Calculated properties

| Crystal | Symmetry | System | Functional | Energy measured from that of the R3 ordering with an unlike-pair fraction of 100% [meV atom⁻¹] |
|---|---|---|---|---|
| indium gallium aluminum oxide (InGa2AlO6) | R3 | R3-type order, 42% pairs of dissimilar atoms | GGA-PBE | 7.220 |